First-principles data

## intermetallic Hf$_{3}$Co (I-42m)
r2SCAN meta-GGA results
formation enthalpy: -0.10 eV per atom

## Zr$_{2}$Te$_{3}$Cl$_{4}$ (Cm)
r²SCAN+rVV10 results
formation enthalpy: -1.43 eV per atom